Formula & Space group & Case & Theory & Remark & Result \\
\hline
TaFePt₂ & I4/mmm, no. 139 & (1 0 0) facet, 7.7 Å thin film & v2-sregTM & - & electronic DOS in a window of about ±0.2 eV centered on the Fermi energy 0.938 states/eV per atom; degree of spin polarisation around E_F -11.06 %; largest on-site spin moment 2.911 μB \\
PbBi₂S₄ & R3̄m, no. 166 & isolated sheet, 2-layer-thick film & HISS+SOC & - & IP 6.79 eV \\
Ir₃Cu₄Al₃ & P2/m, no. 10 & (1 0 0) facet, 16.9 Å thin film & r2SCAN & - & electronic DOS in a window of about ±0.2 eV centered on the Fermi energy 0.442 states/eV per atom \\
Rh₄Cu₅ & I4/mmm, no. 139 & neutral vacancy on the Cu sublattice (next to 4 Cu and 8 Rh), 27-atom supercell, Rh-rich conditions & r2SCAN+rVV10+SOC & - & E_f 1.58 eV \\
Sr₆Zn₅Al & Cmmm, no. 65 & (0 1 0) facet, 16.2 Å thin film & r2SCAN & - & average nearest-neighbor distance ⟨d_NN⟩ 3.259 Å; slab thickness d between the centres of the outermost atoms 13.94 Å; smallest interatomic separation 3.170 Å \\
RuB & P-6m2 & Li substituting for Ru, 1 in 18 & SG4 & doubtful: it includes the strain energy of another functional's geometry & substitutional energy 2.51 eV \\
YAgAl₂ & C2/m, no. 12 & neutral vacancy on the Y sublattice (16-fold site), 36-atom cell, chemical potentials of the pure elements & rev-vdW-DF2 & doubtful: it includes the strain energy of another functional's geometry & E_f 2.77 eV \\
Li₂ThTl₂S₄ & C2/m, no. 12 & neutral S-on-Tl antisite, 36-atom cell, chemical potentials of the pure elements & HSE06 & doubtful: it includes the strain energy of another functional's geometry & E_f 2.26 eV \\
BaAg₂SiSTe₃ & P1, no. 1 & O at the S position, site fraction 1/4 & SevenNet-l3i5 (machine-learned potential) & - & substitutional energy -1.49 eV \\
Hg₂Mg₄SSe₅ & Cm, no. 8 & - & r2SCAN & - & formation energy -1.05 eV per atom \\
VNiGe & P2₁/m, no. 11 & (0 1 0) facet, 4.0 Å thin film & r2SCAN & - & surface formation energy 2.01 J m⁻² \\
Ta₂TiFe₃As₃ & Amm2, no. 38 & - & PBEsol & - & average volume per atom 13.4 Å3/atom \\
NiCu₅ & C2/m, no. 12 & (1 0 0) facet, 3.8 Å thin film & MACE-MPA-0 (machine-learned potential) & - & surface formation energy 1.56 J m⁻² \\
ScAu & Pm3̄m, no. 221 & (1 1 0) facet, 14.2 Å thin film & HSEsol & - & electronic DOS in a window of about ±0.2 eV centered on the Fermi energy 0.636 states/eV per atom \\
TaW₃SSe₇ & Cm, no. 8 & neutral vacancy on the Se sublattice (site 3 of 7), 24 atoms per supercell & HSE06+D3(BJ) & - & electronic DOS in a window of about ±0.4 eV centered on the Fermi energy 0.070 states/eV per atom \\
Cd₂Zn₄S₃Se₃ & Pmm2, no. 25 & Bi at the Se position (site 2 of 3), site fraction 1/6 & HSE06 & doubtful: the cell isn't fully relaxed & substitutional energy 3.15 eV \\
Ba3Sc4O9 & R-3m & Ti substituting for Sc (site 2 of 2), 1 in 12 & PBEsol & - & substitutional energy 1.61 eV \\
TiNbVIr & F4̄3m, no. 216 & - & PBEsol & - & second-order elastic constant C44 83.88 GPa; Poisson's ratio (Voigt–Reuss–Hill average) 0.313; longitudinal sound velocity v_l (polycrystalline) 5.707 km/s; aggregate shear-wave velocity V_S 2.979 km/s; θ_D from elastic constants 405.8 K \\
MgZn7S8 & P3m1 & neutral Mg-on-Zn antisite (site 1 of 3), 32-atom cell & BLYP & - & calculated widest DOS gap near the Fermi level E_F 2.417 eV; calculated E_LUMO − E_HOMO 2.417 eV \\
SrRhPF & P4/nmm, no. 129 & Ga at the Rh position, site fraction 1/8 & r2SCAN+SOC & - & substitutional energy 1.67 eV \\
beta-USi₂ & - & (112̄0) facet, 8.0 Å thin film & HSE06 & doubtful: the cells may be in different spin or electronic states, so their differences needn't come from the stated change & net magnetization 0.78 μB/atom \\
Mn₂TiSe₄ & Cm, no. 8 & - & PET-OMat-S (machine-learned potential) & - & formation energy -0.72 eV per atom \\
Cd₂STe & Pmn2₁, no. 31 & neutral vacancy on the Cd sublattice (next to 3 S and 1 Te), 32-atom cell, chemical potentials of the pure elements & PET-MAD-S 1.6+D3(BJ) (machine-learned potential) & - & E_f 3.05 eV \\
FeNi₄Zn₃ & P4/mmm, no. 123 & - & MS1 & - & formation energy -0.18 eV per atom \\
SrY₂Sn₉ & P4/mmm, no. 123 & neutral vacancy on the Sn sublattice (site 4 of 4), 24 atoms per supercell & BEEF-vdW & - & electronic DOS in a window of about ±0.4 eV centered on the Fermi energy 0.488 states/eV per atom \\
Sr₃BiS₄ & I4/mmm, no. 139 & (1 0 0) facet, 6.0 Å thin film & r2SCAN & - & average nearest-neighbor distance ⟨d_NN⟩ 2.874 Å; slab thickness d between the centres of the outermost atoms 3.166 Å; smallest interatomic separation 2.811 Å \\
rock-salt SnTe & Fm3̄m, no. 225 & Mn at the Sn position, site fraction 1/16 & r2SCAN & - & unit-cell parameter a 6.339 Å; average distance from the dopant site to its 6 nearest neighbors 3.025 Å; relative change in mean atomic volume -1.475 % \\
CaH2O2 & P-3m1 & neutral O vacancy, 45-atom cell, from the pure elements & r2SCAN & doubtful: it includes the strain energy of another functional's geometry & E_f 4.24 eV \\
FeSb2 & Pnnm & (010) surface, 6.4 Å film & r2SCAN+rVV10 & doubtful: it includes the strain energy of another functional's geometry & surface formation energy 0.99 J m⁻² \\
CaPtIn₅ & P4/mmm, no. 123 & Cd at the In position (11-fold site), site fraction 1/20 & PBEsol & - & substitutional energy 0.09 eV \\
Cs₂TcBr₄I₂ & I4/mmm, no. 139 & neutral vacancy on the I sublattice, 36-atom cell, chemical potentials of the pure elements & vdW-DF3-opt1 & doubtful: it includes the strain energy of another functional's geometry & E_f 1.33 eV \\
CaRhBi₂ & P4/nmm, no. 129 & - & MACE-MPA-0 (machine-learned potential) & - & second-order elastic constant C44 16.10 GPa; Poisson's ratio (Voigt–Reuss–Hill average) 0.295; longitudinal sound velocity v_l (polycrystalline) 2.727 km/s; aggregate shear-wave velocity V_S 1.471 km/s; θ_D from elastic constants 163.7 K \\